We ran HSE on Au<sub>2</sub>Al intermetallic (space group C2/m) (remark: without LO-TO splitting) and found that its highest optical phonon frequency at Γ is 287 cm^-1.
When selenium(VI) fluoride (space group Im-3m) (pressure: 8 GPa) is calculated with HSE06+D3, the cell volume per atom is 12 A^3/atom.
We ran PET-OMAD-S (machine-learned potential) on TiNi2 (space group Fd-3m) (+1.6% uniaxial strain along [001]) (remark: without LO-TO splitting) and found that its highest optical phonon frequency at Γ is 412 cm^-1.
When potassium niobium oxide (K<sub>3</sub>NbO<sub>4</sub>) (space group Imm2) (at the lattice parameters of Tl<sub>3</sub>NbO<sub>4</sub>) is calculated with SCAN+rVV10, the theoretical electronic band gap is 3.3 eV.
When AgCd2GaS4 (space group I-42m) is calculated with r²SCAN, the lowest Γ-point phonon frequency excluding acoustic modes (imaginary reported as negative) is 42.04 cm^-1, the lattice thermal conductivity (κ<sub>xx</sub> + κ<sub>yy</sub> + κ<sub>zz</sub>)/3 at 300 K is 2.631 W/mK, the lattice thermal conductivity perpendicular to the c axis at 300 K is 2.683 W/mK and the lattice thermal conductivity (κ<sub>xx</sub> + κ<sub>yy</sub> + κ<sub>zz</sub>)/3 at 300 K with one isotope per element is 2.653 W/mK.
We ran GGA-PBEsol on CaAuCuSi2 (space group I-4m2) and found that its cell volume per atom is 17 A^3/atom.
When Ga<sub>4</sub>In<sub>2</sub>P<sub>3</sub>Sb<sub>3</sub> (space group P3m1) is calculated with GGA-PBEsol (remark: without LO-TO splitting), the highest optical phonon frequency at Γ is 344 cm^-1.
We ran GGA-PBEsol on WNb2Mo5 (space group I4/mmm) and found that its lowest Γ-point phonon frequency excluding acoustic modes (imaginary reported as negative) is 147.2 cm^-1, its ab-plane electron-phonon resistivity at 300 K is 4.562 μΩ·cm, its ρ<sub>c</sub> (phonon-limited, 300 K) is 4.699 μΩ·cm, its EPC constant λ is 0.266 and its electron mean free path at 300 K is 18.25 nm.